Simulation summary

| formula | space group | functional | remark | result |
|---|---|---|---|---|
| tetragonal BiHg₂Ce | No. 123 | r2SCAN meta-GGA | the magnetic order is undecided | largest atomic moment 1.04 μB; magnetisation 0.00 T; size of the spin polarisation at Fermi level 0.00 % |
| monoclinic manganese(II) phosphate fluoride | No. 15 | r²SCAN+U | - | largest atomic moment 4.25 μB; magnetisation 0.00 T; lead of parallel spins over the best other order -9 meV per magnetic atom |
| orthorhombic CrPrSe₃ | No. 62 | r²SCAN+rVV10 | 4f moments left out | largest atomic moment 2.88 μB; magnetisation 0.00 T; lead of parallel spins over the best other order -11 meV per magnetic atom |
| orthorhombic TiMnCuS₄ | No. 74 | r2SCAN meta-GGA | - | largest atomic moment 3.71 μB; magnetisation 0.37 T; size of the spin polarisation at Fermi level 94 %; lead of parallel spins over the best other order 22 meV per magnetic atom |